First-principles data

| Compound | Case | Theory | Remark | Lower limit of log10 of the uptake rate on Ru(0001) over that on fluorinated Si3N4 (250 °C) | Lower limit of log10 of the uptake rate on Ru(0001) over that on fluorinated Si3N4 (350 °C) | Upper limit of log10 of the uptake rate on Ru(0001) over that on fluorinated Si3N4 (250 °C) | Upper limit of log10 of the uptake rate on Ru(0001) over that on fluorinated Si3N4 (350 °C) |
|---|---|---|---|---|---|---|---|
| bare Ru(0001) versus amorphous Si3N4 with 4.3 F and 4.3 NH per nm² | initial uptake of tricarbonyl(trimethylenemethane)ruthenium after the inhibitor aniline (100 Pa; a layer with a one-molecule gap in each cell wherever it stays), 10 Pa precursor partial pressure | transition-state theory on optB88-vdW//r2SCAN+rVV10 (no better than guessing on published processes) | r2SCAN+rVV10 missed its lab check on sticking probabilities; first steps on ideal surfaces, not a film's selectivity; one patch of a glass that a learned potential made; the limits are for a further step that takes 1 s or no time; the slab has a lower form; this approach missed its lab check on selectivity; uptake on Ru(0001) may be too high; uptake on fluorinated Si3N4 may be too low | 10.9 | 9.9 | 13.4 | 12.7 |